Calculations on HgCd4Te5 (space group I-4) with Stillinger-Weber (force field) yield a G_VRH of 18.73 GPa, an isotropic Young's modulus in the Voigt–Reuss–Hill (VRH) scheme of 49.01 GPa, a second-order elastic constant C11 of 64.65 GPa, a second-order elastic constant C12 of 30.14 GPa, a second-order elastic constant C13 of 32.90 GPa and a second-order elastic constant C33 of 61.87 GPa.
Calculations on Zn6P3As (space group R-3m) with PET-OMat-S (machine-learned potential) yield a G_VRH of 23.95 GPa, an isotropic Young's modulus in the Voigt–Reuss–Hill (VRH) scheme of 64.21 GPa, a second-order elastic constant C11 of 103.4 GPa, a second-order elastic constant C12 of 50.68 GPa, a second-order elastic constant C13 of 48.76 GPa and a second-order elastic constant C33 of 101.3 GPa.
Calculations on wurtzite CdTe (space group P63mc) with PBEsol yield a G_VRH of 13.81 GPa, an isotropic Young's modulus in the Voigt–Reuss–Hill (VRH) scheme of 37.32 GPa, a second-order elastic constant C11 of 61.11 GPa, a second-order elastic constant C12 of 35.07 GPa and a second-order elastic constant C13 of 28.35 GPa. Measurements on CdTe (F-43m) find a shear modulus of 14.2 GPa and a Young's modulus of 38 GPa (polycrystal, 298 K).
Calculations on TaNb3Sb4 (space group C2) with MACE-MPA-0 (machine-learned potential) yield a G_VRH of 67.07 GPa and an isotropic Young's modulus in the Voigt–Reuss–Hill (VRH) scheme of 174.8 GPa.
With rVV10, we obtain for 1T-SnSe2 (space group P-3m1) a G_VRH of 16.48 GPa, an isotropic Young's modulus in the Voigt–Reuss–Hill (VRH) scheme of 42.68 GPa, a second-order elastic constant C11 of 91.42 GPa, a second-order elastic constant C12 of 28.13 GPa, a second-order elastic constant C13 of 21.42 GPa and a second-order elastic constant C33 of 32.10 GPa.
Calculations on Pb4SeTe3 (space group P4/mmm) with PET-OMat-S (machine-learned potential) yield a G_VRH of 18.25 GPa, an isotropic Young's modulus in the Voigt–Reuss–Hill (VRH) scheme of 46.73 GPa, a second-order elastic constant C11 of 60.66 GPa, a second-order elastic constant C12 of 38.62 GPa, a second-order elastic constant C13 of 7.89 GPa and a second-order elastic constant C33 of 89.22 GPa.
Calculations on InGaAlP3 (space group P3m1) with MACE-MPA-0 (machine-learned potential) yield a G_VRH of 38.11 GPa, an isotropic Young's modulus in the Voigt–Reuss–Hill (VRH) scheme of 98.78 GPa, a second-order elastic constant C11 of 136.8 GPa, a second-order elastic constant C12 of 52.79 GPa, a second-order elastic constant C13 of 47.22 GPa and a second-order elastic constant C33 of 158.7 GPa.
With SevenNet-0 (machine-learned potential), we obtain for AlB4N5 (space group R3m) a G_VRH of 184.4 GPa, an isotropic Young's modulus in the Voigt–Reuss–Hill (VRH) scheme of 470.8 GPa, a second-order elastic constant C11 of 648.7 GPa, a second-order elastic constant C12 of 229.6 GPa, a second-order elastic constant C13 of 155.9 GPa and a second-order elastic constant C33 of 786.1 GPa.
Calculations on elpasolite Cs2NaYF6 with vdW-DF-cx yield a G_VRH of 19.39 GPa, an isotropic Young's modulus in the Voigt–Reuss–Hill (VRH) scheme of 48.34 GPa, a second-order elastic constant C11 of 60.73 GPa, a second-order elastic constant C12 of 17.36 GPa and a second-order elastic constant C44 of 17.99 GPa.
Calculations on Hf3Sn3N8 (space group P-6) with PBE yield a G_VRH of 24.91 GPa, an isotropic Young's modulus in the Voigt–Reuss–Hill (VRH) scheme of 69.77 GPa, a second-order elastic constant C11 of 133.5 GPa, a second-order elastic constant C12 of 110.4 GPa and a second-order elastic constant C13 of 84.63 GPa.
With PBE, we obtain for AuGaO2 (space group P63/mmc) a G_VRH of 54.24 GPa, an isotropic Young's modulus in the Voigt–Reuss–Hill (VRH) scheme of 145.4 GPa, a second-order elastic constant C11 of 223.1 GPa, a second-order elastic constant C12 of 90.24 GPa, a second-order elastic constant C13 of 95.96 GPa and a second-order elastic constant C33 of 399.8 GPa.
Calculations on InCo2Sb (space group P-6m2) with SevenNet-0 (machine-learned potential) (remark: doubtful: it relaxed to a cell whose proportions differ from the given one's by over 8%) yield a G_VRH of 32.84 GPa, an isotropic Young's modulus in the Voigt–Reuss–Hill (VRH) scheme of 90.16 GPa, a second-order elastic constant C11 of 137.5 GPa, a second-order elastic constant C12 of 99.87 GPa, a second-order elastic constant C13 of 105.0 GPa and a second-order elastic constant C33 of 184.4 GPa.